gas-phase reaction CH2C(OH)CHCO → CH2C(CH)OH + CO / r2SCAN-D4//PBE0-D3(BJ) (remark: not checked against measurements; a species has a lower, rearranged form) / reaction enthalpy at 298 K 293.3 kJ/mol
pseudomorphic Nb/V(100) / rev-vdW-DF2 (remark: the same calculation in r2SCAN+rVV10 missed its lab check on wetting; the program warned about an electronic state) / binding energy per atom of the first monolayer against free atoms (positive if bound) 7.44 eV
amorphous HfO2 with 6.7 OH/nm², reaction C4H12NSi* + H2O → C4H13NOSi + H* at a full inhibitor layer of bis(dimethylamino)dimethylsilane (bound by SiMe2(NMe2)2 + H* → SiC4H12N* + C2H7N; 1.7 per nm²), 1.19 nm² slab cell, gas phase at 10 Pa / transition-state theory on optB88-vdW//r2SCAN+rVV10 (remark: r2SCAN+rVV10 missed its lab check on layers' densities and losses; one patch of a glass that a learned potential made; the saddle covers only part of the step; with estimated vibrations) / log10 of the net rate per site in s⁻¹, ignoring competing reactions (150 °C) -10.1 / log10 of the net rate per site in s⁻¹, ignoring competing reactions (250 °C) -8.1 / log10 of the net rate per site in s⁻¹, ignoring competing reactions (350 °C) -6.7 / log10 of the net rate per site in s⁻¹, ignoring competing reactions (450 °C) -5.6
reaction Al(CH3CH(CH2)CH3)(MeCp)* → Al(MeCp)* + CH3CH(CH2)CH3* on Al/Sc-terminated Al3Sc(111) / optB88-vdW//rev-vdW-DF2 (remark: this method puts whole depositions too far uphill) / reaction energy (each species adsorbed separately) -0.03 eV